Calculated properties

PBE0-D3(BJ)//ωB97X-D3(BJ) gives the gas-phase dissociative electron attachment e⁻ + GaMe(dmae) → GaMe + dmae⁻ (dmae: 2-dimethylaminoethoxo) (remark: not checked against measurements) a 0 K thermochemical limit for the reaction of 1.13 eV. B2GP-PLYP-D3(BJ)//ωB97X-D3(BJ) gives the gas-phase EI fragmentation GaO(OH) + e⁻ → [Ga(OH)]⁺ + O + 2e⁻ (remark: not checked against measurements) a 0 K thermochemical limit for the reaction of 12.85 eV. CCSD(T)//ωB97X-D3(BJ) predicts that the gas-phase dissociative electron attachment e⁻ + MoO2(NMe2) → MoO2 + NMe2⁻ (remark: not checked against measurements; some of this molecule's thresholds have a large triples correction) has a 0 K thermochemical limit for the reaction of 3.52 eV. ωB97M-V//ωB97X-D3(BJ) gives the gas-phase ion-pair formation e⁻ + ZrCp(NH2) → Zr(NH2)⁺ + Cp⁻ + e⁻ (remark: not checked against measurements) a 0 K thermochemical limit for the reaction of 8.73 eV. r2SCAN-D4//ωB97X-D3(BJ) gives the gas-phase DEA reaction e⁻ + SnH → Sn⁻ + H (remark: not checked against measurements) a 0 K thermochemical limit for the reaction of 1.17 eV. CCSD(T)//ωB97X-D3(BJ) gives dissociative electron ionisation of an isolated NiOBr molecule giving neutral NiO, Br⁺ and 2 outgoing electrons (remark: not checked against measurements) a 0 K thermochemical limit for the reaction of 14.43 eV. B2GP-PLYP-D3(BJ)//ωB97X-D3(BJ) predicts that the gas-phase EI fragmentation GeHF + e⁻ → [GeF]⁺ + H + 2e⁻ (remark: not checked against measurements) has a 0 K thermochemical limit for the reaction of 10.21 eV. CCSD(T)//ωB97X-D3(BJ) gives Cl⁻ production by DEA to gas-phase RhHCl with RhH as the neutral fragment (remark: not checked against measurements) a 0 K thermochemical limit for the reaction of -0.34 eV. PBE0-D3(BJ)//ωB97X-D3(BJ) gives the gas-phase ion-pair formation e⁻ + SnMe(OMe)2 → SnMe(OMe)⁻ + OCH3⁺ (rearranged) + e⁻ (remark: not checked against measurements) a 0 K thermochemical limit for the reaction of 8.38 eV. CCSD(T)//ωB97X-D3(BJ) predicts that the I⁻ + NI2⁺ ion-pair channel of gas-phase NI3 under electron impact (remark: not checked against measurements; a ground state's spin is unsure) has a 0 K thermochemical limit for the reaction of 6.98 eV. B2GP-PLYP-D3(BJ)//ωB97X-D3(BJ) predicts that the gas-phase dissociative electron attachment e⁻ + GaCl2(NMe2) → GaCl2 + NMe2⁻ (remark: not checked against measurements) has a 0 K thermochemical limit for the reaction of 2.78 eV. PBE0-D3(BJ)//ωB97X-D3(BJ) gives the process WI(g) + e⁻ → W⁺(g) + I(g) + 2e⁻ (remark: not checked against measurements; includes a large, rough spin-orbit shift) a 0 K thermochemical limit for the reaction of 10.72 eV.